First-principles data

compound	space group	system	theory	ionization potential (IP) [eV]
hexagonal KCuTe(11-20) surface	P-6m2, no. 187	slab thickness = 11.0 Å	r2SCAN	3.95
rhombohedral Bi2Se3 (dibismuth triselenide)	R-3c, no. 167	(0001)-oriented surface, slab thickness = 13.0 Å	HSE06	5.10